Calculated properties

At the r²SCAN level, In9Ni13 in C2/m shows a bulk modulus of 141 GPa.

At the r²SCAN level, Al5Cu4La2 in Fmmm shows a bulk modulus of 81 GPa.

According to r²SCAN, InAuO2 in R-3m has a bulk modulus of 140 GPa.

At the r²SCAN level, hafnium oxide in C2/m shows a bulk modulus of 183 GPa. In experiments on HfO2 (PbCl2 type, Pnma), the bulk modulus is 340 GPa.

According to r²SCAN, Cd2CaP2 in P-3m1 has a bulk modulus of 62 GPa.

At the r²SCAN+U level, V6KO11 in P21 shows a bulk modulus of 179 GPa.

According to r²SCAN, ordered BaMg0.5Zn2.5 in P1 has a bulk modulus of 33 GPa.

At the r²SCAN level, Cs2C3HO3N3·2H2O in Imm2 shows a bulk modulus of 23 GPa.

According to r²SCAN, BaBiO(BO3) in C2/m has a bulk modulus of 52 GPa.

According to r²SCAN, AuVNb in P-1 has a bulk modulus of 156 GPa.

According to r²SCAN+rVV10, C14H12CoN4 in C2/c has a bulk modulus of 17 GPa.

According to r²SCAN+rVV10, platinum tribromide in R-3 has a bulk modulus of 24 GPa.